Computed values

NiAlTaO₄(O₂) (P2₁, monoclinic) by r2SCAN+U => magnetization M 0.00 Bohr magnetons per atom